Simulation summary

Al2Te5 (space group I4/m), electrons by HSE06 + SOC → maximum power factor per unit relaxation time (PF/τ) for Seebeck magnitudes ≥ 100 μV/K at 300 K 6.2 ×10¹⁰ W/(m K² s)